Simulation summary

AM05 run on rhombohedral Ni2AgSn4 (R-3m), Pt_Ni center, 1 in 8 finished: average DOS within approximately ±0.4 eV of the Fermi level = 0.369 states/eV per atom
DFT (PBEsol) run on RbCaCl3 (R3c), (11-20) surface, 3.8 Å film finished: electron affinity (EA) = 2.1 eV
r2SCAN meta-GGA run on ScAlGe (P4/nmm), (100) surface, 15.4 Å film finished: specific surface energy = 1.2 J/m²
HSE06 hybrid DFT run on trigonal ZrMoSeTe3 (P3m1), Mo_Zr^× center, 24-atom cell, from the pure elements (remark: doubtful: it includes the strain energy of another functional's geometry) finished: energy of formation = 2.6 eV
r2SCAN meta-GGA run on HfGeSi2O8 (Immm), neutral Si vacancy, 48-atom cell (remark: doubtful: the moment doesn't fit the electron count, so bands are partly filled on this k-mesh) finished: net magnetic moment of the simulation cell (spin only) = 2.913 μ_B, maximum atom-resolved spin moment = 0.642 μ_B
HSE06 hybrid DFT run on monoclinic Hf2RuAu6 (C2/m), (001)-oriented surface, 18.5 Å film finished: computed energy gap = 0.0 eV
r²SCAN+D4 run on monoclinic ordered CdS0.2Te0.8 (Cm), Se_Te center (site 2 of 4), 1 in 12 (remark: doubtful: it includes the strain energy of another functional's geometry) finished: energy of substitution = -0.4 eV
MACE-MPA-0 (machine-learned potential) run on hexagonal La2PdSi3 (P6/mmm), Pb_Si center, 1 in 12 finished: energy of substitution = 1.5 eV